DFT results

Calculations on the gas-phase dissociation HfCpMe⁺ → HfMe + Cp⁺ with ωB97M-V//ωB97X-D3(BJ) (remark: not checked against measurements) yield a dissociation energy at 0 K of 6.59 eV.
With ωB97M-V//ωB97X-D3(BJ), we obtain for the gas-phase dissociation S2⁻ → S⁻ + S (parent molecule: disulfur) (remark: not checked against measurements) a dissociation energy at 0 K of 4.03 eV.
With ωB97M-V//ωB97X-D3(BJ), we obtain for the gas-phase dissociation ZnMe(vinyl)⁺ → ZnMe + C2H3⁺ (remark: not checked against measurements) a dissociation energy at 0 K of 3.00 eV.
Calculations on the gas-phase dissociation AlMe2F⁺ → AlMe2⁺ + F with ωB97M-V//ωB97X-D3(BJ) (remark: not checked against measurements) yield a dissociation energy at 0 K of 3.35 eV.